Simulation summary

When C10F4N4S4 (space group P21/c) is calculated with DFT (r2SCAN) (remark: doubtful), the orientationally averaged effective hole mass (harmonic average) is 2.148 m_0.

We ran EAM (force field) on MoTa<sub>2</sub>Ti (space group No. 71) and found that its mean atomic volume is 17.2 A^3/atom.

We ran rVV10 on SbSeCl (space group No. 6) and found that its energy difference ΔE with respect to the P21/m ordered configuration is 132.3 meV/atom.

When NiCoPt (space group No. 156) is calculated with SevenNet-0 (machine-learned potential), the minimum optical phonon frequency ω<sub>min</sub> at the Γ point (imaginary modes negative) is 11.71 cm⁻¹.